DFT results

amorphous InGaZnO_x (In/Ga/Zn molar ratio 2/1/1), O atom (neighbours Ga at 1.82 Å (which has 4 O), In at 2.10 Å (5 O), In at 2.17 Å (6 O)), sample 5, generated by quenching, no defect introduced, smeared by 1 eV, energy axis anchored to the peak position measured for ZnO | LAK with a full core hole on r²SCAN geometries (remark: not checked against measurements; a learned potential made the glass) | O K-edge absorption cross section at the 1st of 2 peaks: 1.26 Mb | absolute height of the 2nd of 2 peaks in the oxygen K-edge absorption spectrum: 0.82 Mb
amorphous indium gallium oxide with an atomic In:Ga ratio of 1:5, O atom (neighbours Ga at 1.88 Å (which has 4 O), Ga at 2.08 Å (6 O), In at 2.25 Å (6 O), In at 2.40 Å (6 O)), sample 2, generated by quenching, no defect introduced, smeared by 1 eV, energy axis anchored to the peak position measured for ZnO | LAK with a full core hole on r²SCAN geometries (remark: not checked against measurements; a learned potential made the glass) | O K-edge absorption cross section at the 1st of 3 peaks: 1.29 Mb | absolute height of the 2nd of 3 peaks in the oxygen K-edge absorption spectrum: 0.65 Mb | photoabsorption cross-section σ at the 3rd of 3 O K-edge peaks: 0.64 Mb
amorphous gallium zinc oxide with an atomic Ga:Zn ratio of 2:1, O atom (of a hydroxyl; neighbours Zn at 1.98 Å (which has 4 O), Ga at 2.03 Å (5 O); H at 0.968 Å; 0.97 Å from the defect) at interstitial H (charge +1; as a hydroxyl; nearest metals Zn at 2.3 Å, Ga at 2.4 Å, Zn at 2.8 Å, Ga at 3.0 Å and Ga at 3.1 Å), smeared by 1 eV, energy axis anchored to the peak position measured for ZnO | LAK with a full core hole on r²SCAN geometries (remark: not checked against measurements; a learned potential made the glass) | O K-edge absorption cross section at the 1st of 3 peaks: 1.74 Mb | absolute height of the 2nd of 3 peaks in the oxygen K-edge absorption spectrum: 0.97 Mb | photoabsorption cross-section σ at the 3rd of 3 O K-edge peaks: 0.59 Mb
amorphous InGaZnO4 (cooled at 3 K/ps), O atom (neighbours Ga at 1.96 Å (which has 4 O), In at 2.09 Å (5 O), In at 2.17 Å (5 O), Zn at 2.25 Å (5 O); 1.8 Å from the defect) at an O vacancy (charge +2; the missing O was bonded to 2 In and 1 Ga; nearest metals In at 2.0 Å, Ga at 2.1 Å, Ga at 2.5 Å, In at 2.7 Å and Ga at 3.3 Å), 1 eV broadening, energy scale calibrated to ZnO's measured peak | r²SCAN with half a core hole (remark: not checked against measurements; a learned potential made the glass) | O K-edge absorption cross section at the 1st of 2 peaks: 1.32 Mb | absolute height of the 2nd of 2 peaks in the oxygen K-edge absorption spectrum: 0.77 Mb
amorphous indium gallium oxide with an atomic In:Ga ratio of 3:1, O atom (of a hydroxyl; neighbours Ga at 2.05 Å (which has 5 O), In at 2.20 Å (6 O), In at 2.47 Å (5 O); H at 1.000 Å; 1.0 Å from the defect) at interstitial H (charge +1; as a hydroxyl; nearest metals Ga at 2.4 Å, In at 2.6 Å, In at 2.7 Å, In at 2.9 Å and In at 3.1 Å), smeared by 1 eV, energy axis anchored to the peak position measured for ZnO | LAK with a full core hole on r²SCAN geometries (remark: not checked against measurements; a learned potential made the glass) | O K-edge absorption cross section at the 1st of 3 peaks: 0.89 Mb | absolute height of the 2nd of 3 peaks in the oxygen K-edge absorption spectrum: 1.38 Mb | photoabsorption cross-section σ at the 3rd of 3 O K-edge peaks: 0.40 Mb
amorphous indium gallium oxide with an atomic In:Ga ratio of 1:2, O atom (neighbours Ga at 2.05 Å (which has 5 O), In at 2.13 Å (4 O), Ga at 2.14 Å (6 O), In at 2.17 Å (6 O)), sample 1, generated by quenching, no defect introduced, smeared by 1 eV, energy axis anchored to the peak position measured for ZnO | r²SCAN with half a core hole (remark: not checked against measurements; a learned potential made the glass) | O K-edge absorption cross section at the 1st of 3 peaks: 0.96 Mb | absolute height of the 2nd of 3 peaks in the oxygen K-edge absorption spectrum: 0.83 Mb | photoabsorption cross-section σ at the 3rd of 3 O K-edge peaks: 1.00 Mb
amorphous indium zinc oxide with an atomic In:Zn ratio of 2:1, O atom (neighbours In at 2.07 Å (which has 5 O), In at 2.13 Å (6 O), In at 2.17 Å (5 O), In at 2.25 Å (5 O)), sample 6, generated by quenching, no defect introduced, smeared by 1 eV, energy axis anchored to the peak position measured for ZnO | r²SCAN with a full core hole (remark: not checked against measurements; a learned potential made the glass) | O K-edge absorption cross section at the 1st of 3 peaks: 1.02 Mb | absolute height of the 2nd of 3 peaks in the oxygen K-edge absorption spectrum: 0.78 Mb | photoabsorption cross-section σ at the 3rd of 3 O K-edge peaks: 0.42 Mb
amorphous InGaZnO_x (In/Ga/Zn molar ratio 1/1/4), O atom (of a hydroxyl; neighbours Zn at 1.99 Å (which has 4 O), Ga at 2.01 Å (4 O), Zn at 2.25 Å (4 O); H at 0.992 Å; 0.99 Å from the defect) at interstitial H (charge +1; as a hydroxyl; nearest metals Zn at 2.4 Å, Ga at 2.4 Å, Zn at 2.6 Å, In at 2.7 Å and Ga at 3.3 Å), smeared by 1 eV, energy axis anchored to the peak position measured for ZnO | r²SCAN with half a core hole (remark: not checked against measurements; a learned potential made the glass; includes a lasting rearrangement of the glass) | height of the only peak in the O K-edge absorption cross-section: 1.93 Mb
amorphous indium gallium oxide with an atomic In:Ga ratio of 2:1, O atom (neighbours Ga at 1.86 Å (which has 4 O), In at 2.16 Å (6 O), In at 2.16 Å (6 O)), 1 eV broadening applied, energies calibrated with the experimental ZnO peak, for defect-free quenched realization 1 after reorganising to a lower-energy structure | r²SCAN with a full core hole (remark: not checked against measurements; a learned potential made the glass) | O K-edge absorption cross section at the 1st of 5 peaks: 1.10 Mb | absolute height of the 2nd of 5 peaks in the oxygen K-edge absorption spectrum: 0.82 Mb | photoabsorption cross-section σ at the 3rd of 5 O K-edge peaks: 0.48 Mb | O K-edge XAS intensity at the top of peak 4 of 5 (as a cross section): 0.53 Mb | O K-edge XAS intensity at the top of peak 5 of 5 (as a cross section): 0.51 Mb
amorphous InGaZnO_x (In/Ga/Zn molar ratio 2/2/1), O atom (of a hydroxyl; neighbours Ga at 1.93 Å (which has 4 O), Zn at 2.05 Å (4 O), In at 2.24 Å (6 O); H at 0.980 Å; 0.98 Å from the defect) at interstitial H (charge +1; as a hydroxyl; nearest metals Ga at 2.4 Å, Zn at 2.6 Å, In at 2.7 Å, Ga at 2.8 Å and In at 2.9 Å), smeared by 1 eV, energy axis anchored to the peak position measured for ZnO | LAK with a full core hole on r²SCAN geometries (remark: not checked against measurements; a learned potential made the glass) | height of the only peak in the O K-edge absorption cross-section: 1.70 Mb
amorphous gallium zinc oxide with an atomic Ga:Zn ratio of 1:2, O atom (neighbours Zn at 1.93 Å (which has 4 O), Zn at 2.01 Å (4 O), Zn at 2.03 Å (4 O), Zn at 2.27 Å (4 O)), sample 1, generated by quenching, no defect introduced, smeared by 1 eV, energy axis anchored to the peak position measured for ZnO | r²SCAN with a full core hole (remark: not checked against measurements; a learned potential made the glass) | O K-edge absorption cross section at the 1st of 2 peaks: 1.06 Mb | absolute height of the 2nd of 2 peaks in the oxygen K-edge absorption spectrum: 0.88 Mb
amorphous InGaZnO_x (In/Ga/Zn molar ratio 5/1/3), O atom (neighbours Zn at 1.99 Å (which has 4 O), In at 2.21 Å (5 O), In at 2.26 Å (6 O), In at 2.35 Å (6 O)), sample 6, generated by quenching, no defect introduced, smeared by 1 eV, energy axis anchored to the peak position measured for ZnO | r²SCAN with a full core hole (remark: not checked against measurements; a learned potential made the glass) | O K-edge absorption cross section at the 1st of 3 peaks: 1.09 Mb | absolute height of the 2nd of 3 peaks in the oxygen K-edge absorption spectrum: 0.76 Mb | photoabsorption cross-section σ at the 3rd of 3 O K-edge peaks: 0.39 Mb
amorphous Ga-Zn oxide (Ga:Zn = 1:1), O atom (neighbours Ga at 1.84 Å (which has 4 O), Zn at 1.90 Å (4 O), Zn at 1.96 Å (4 O)), defect-free, quenched sample 5, 1 eV broadening, energy scale calibrated to ZnO's measured peak | r²SCAN with a full core hole (remark: not checked against measurements; a learned potential made the glass) | O K-edge absorption cross section at the 1st of 3 peaks: 1.07 Mb | absolute height of the 2nd of 3 peaks in the oxygen K-edge absorption spectrum: 0.90 Mb | photoabsorption cross-section σ at the 3rd of 3 O K-edge peaks: 0.46 Mb
amorphous indium zinc oxide with an atomic In:Zn ratio of 1:3, O atom (neighbours Zn at 1.88 Å (which has 3 O), Zn at 1.95 Å (4 O), In at 2.10 Å (5 O)), sample 6, generated by quenching, no defect introduced, smeared by 1 eV, energy axis anchored to the peak position measured for ZnO | LAK with a full core hole on r²SCAN geometries (remark: not checked against measurements; a learned potential made the glass) | O K-edge absorption cross section at the 1st of 5 peaks: 0.74 Mb | absolute height of the 2nd of 5 peaks in the oxygen K-edge absorption spectrum: 0.81 Mb | photoabsorption cross-section σ at the 3rd of 5 O K-edge peaks: 0.84 Mb | O K-edge XAS intensity at the top of peak 4 of 5 (as a cross section): 0.47 Mb | O K-edge XAS intensity at the top of peak 5 of 5 (as a cross section): 0.40 Mb
amorphous In-Zn oxide (In:Zn = 1:5), O atom (of a hydroxyl; neighbours Zn at 1.94 Å (which has 4 O), Zn at 2.03 Å (4 O), Zn at 2.26 Å (4 O); H at 0.983 Å; 0.98 Å from the defect) at interstitial H (charge +1; as a hydroxyl; nearest metals Zn at 2.2 Å, Zn at 2.4 Å, Zn at 2.4 Å, Zn at 2.7 Å and In at 2.7 Å), 1 eV broadening, energy scale calibrated to ZnO's measured peak | LAK with a full core hole on r²SCAN geometries (remark: not checked against measurements; a learned potential made the glass; includes a lasting rearrangement of the glass) | O K-edge absorption cross section at the 1st of 3 peaks: 1.23 Mb | absolute height of the 2nd of 3 peaks in the oxygen K-edge absorption spectrum: 1.24 Mb | photoabsorption cross-section σ at the 3rd of 3 O K-edge peaks: 0.57 Mb
amorphous In-Zn oxide (In:Zn = 1:2), O atom (neighbours Zn at 1.97 Å (which has 4 O), Zn at 1.99 Å (4 O), In at 2.11 Å (5 O), In at 2.23 Å (6 O)), defect-free, quenched sample 6, 1 eV broadening, energy scale calibrated to ZnO's measured peak | r²SCAN with a full core hole (remark: not checked against measurements; a learned potential made the glass) | O K-edge absorption cross section at the 1st of 4 peaks: 0.92 Mb | absolute height of the 2nd of 4 peaks in the oxygen K-edge absorption spectrum: 0.95 Mb | photoabsorption cross-section σ at the 3rd of 4 O K-edge peaks: 0.77 Mb | O K-edge XAS intensity at the top of peak 4 of 4 (as a cross section): 0.45 Mb
amorphous Ga-Zn oxide (Ga:Zn = 1:5), O atom (neighbours Zn at 1.92 Å (which has 4 O), Zn at 1.97 Å (4 O), Ga at 1.99 Å (5 O), Zn at 2.08 Å (4 O)), defect-free, quenched sample 1, 1 eV broadening, energy scale calibrated to ZnO's measured peak | r²SCAN with half a core hole (remark: not checked against measurements; a learned potential made the glass) | O K-edge absorption cross section at the 1st of 5 peaks: 0.93 Mb | absolute height of the 2nd of 5 peaks in the oxygen K-edge absorption spectrum: 1.04 Mb | photoabsorption cross-section σ at the 3rd of 5 O K-edge peaks: 0.90 Mb | O K-edge XAS intensity at the top of peak 4 of 5 (as a cross section): 0.90 Mb | O K-edge XAS intensity at the top of peak 5 of 5 (as a cross section): 0.46 Mb
amorphous InGaZnO_x (In/Ga/Zn molar ratio 10/1/1), O atom (neighbours In at 2.07 Å (which has 5 O), In at 2.19 Å (5 O), In at 2.19 Å (6 O)), sample 5, generated by quenching, no defect introduced, smeared by 1 eV, energy axis anchored to the peak position measured for ZnO | r²SCAN with a full core hole (remark: not checked against measurements; a learned potential made the glass) | O K-edge absorption cross section at the 1st of 3 peaks: 1.14 Mb | absolute height of the 2nd of 3 peaks in the oxygen K-edge absorption spectrum: 0.59 Mb | photoabsorption cross-section σ at the 3rd of 3 O K-edge peaks: 0.82 Mb
amorphous indium zinc oxide with an atomic In:Zn ratio of 5:1, O atom (of a hydroxyl; neighbours Zn at 2.06 Å (which has 4 O), In at 2.23 Å (6 O), In at 2.28 Å (5 O); H at 0.982 Å; 0.98 Å from the defect) at interstitial H (charge +1; as a hydroxyl; nearest metals In at 2.4 Å, Zn at 2.5 Å, In at 2.6 Å, Zn at 2.9 Å and In at 3.2 Å), smeared by 1 eV, energy axis anchored to the peak position measured for ZnO | LAK with a full core hole on r²SCAN geometries (remark: not checked against measurements; a learned potential made the glass) | O K-edge absorption cross section at the 1st of 2 peaks: 1.27 Mb | absolute height of the 2nd of 2 peaks in the oxygen K-edge absorption spectrum: 0.46 Mb
glassy In₂O₃, O atom (neighbours In at 2.14 Å (which has 5 O), In at 2.15 Å (6 O), In at 2.21 Å (5 O), In at 2.38 Å (6 O); 2.42 Å from the defect) at an O vacancy (charge 0; the missing O was bonded to 4 In; nearest metals In at 2.0 Å, In at 2.2 Å, In at 2.5 Å, In at 2.5 Å and In at 3.4 Å), smeared by 1 eV, energy axis anchored to the peak position measured for ZnO | r²SCAN with half a core hole (remark: not checked against measurements; a learned potential made the glass; it may ionize in a larger cell) | O K-edge absorption cross section at the 1st of 3 peaks: 1.04 Mb | absolute height of the 2nd of 3 peaks in the oxygen K-edge absorption spectrum: 0.71 Mb | photoabsorption cross-section σ at the 3rd of 3 O K-edge peaks: 1.09 Mb
amorphous InGaZnO_x (In/Ga/Zn molar ratio 3/2/1), O atom (neighbours Ga at 1.83 Å (which has 4 O), Zn at 2.06 Å (4 O), In at 2.14 Å (5 O), Zn at 2.16 Å (5 O); 2.58 Å from the defect) at an O vacancy (charge +2; the missing O was bonded to 2 In and 1 Ga; nearest metals In at 2.2 Å, Ga at 2.3 Å, In at 2.6 Å, In at 3.0 Å and Ga at 3.4 Å), smeared by 1 eV, energy axis anchored to the peak position measured for ZnO | LAK with a full core hole on r²SCAN geometries (remark: not checked against measurements; a learned potential made the glass) | height of the only peak in the O K-edge absorption cross-section: 1.04 Mb
amorphous In-Ga-Zn oxide (In:Ga:Zn = 1:4:1), O atom (neighbours Ga at 1.81 Å (which has 4 O), Zn at 1.89 Å (4 O), Zn at 1.98 Å (5 O)), defect-free, quenched sample 5, 1 eV broadening, energy scale calibrated to ZnO's measured peak | LAK with a full core hole on r²SCAN geometries (remark: not checked against measurements; a learned potential made the glass) | height of the only peak in the O K-edge absorption cross-section: 1.15 Mb
amorphous In-Ga-Zn oxide (In:Ga:Zn = 2:1:3), mean spectrum of 8 random O atoms, defect-free, quenched sample 3, 1 eV broadening, energy scale calibrated to ZnO's measured peak | LAK with a full core hole on r²SCAN geometries (remark: not checked against measurements; a learned potential made the glass) | O K-edge absorption cross section at the 1st of 2 peaks: 0.98 Mb | absolute height of the 2nd of 2 peaks in the oxygen K-edge absorption spectrum: 0.76 Mb
amorphous InGaZnO_x (In/Ga/Zn molar ratio 1/2/1), O atom (of a hydroxyl; neighbours Ga at 1.89 Å (which has 5 O), Ga at 2.05 Å (5 O); H at 1.001 Å; 1.0 Å from the defect) at interstitial H (charge +1; as a hydroxyl; nearest metals Ga at 2.4 Å, Ga at 2.4 Å, Zn at 2.6 Å, Zn at 2.7 Å and In at 2.8 Å), smeared by 1 eV, energy axis anchored to the peak position measured for ZnO | r²SCAN with a full core hole (remark: not checked against measurements; a learned potential made the glass) | O K-edge absorption cross section at the 1st of 2 peaks: 0.97 Mb | absolute height of the 2nd of 2 peaks in the oxygen K-edge absorption spectrum: 1.62 Mb